DFT results

According to PBEsol+D3(BJ), Pb substituting for As in a sheet of AsP (1 in 16) (remark: doubtful: a missing or small moment may come from starting with too little spin, or none) has a work function of 5.48 eV.
At the r2SCAN+D3(BJ) level, Mo2SSe2Te (Cm) shows an orientationally averaged effective hole mass (harmonic average) of 1.110 m₀.
According to r2SCAN+SOC, AuBa2Ca (P4/mmm) has a DOS near E_F (about ±0.4 eV) of 0.976 states/eV per atom.
According to PBEsol, a neutral vacant selenium site in Pd8SeZn2 (P4/mmm) (pure-element reservoirs, 44-atom supercell) has a formation energy of 2.76 eV.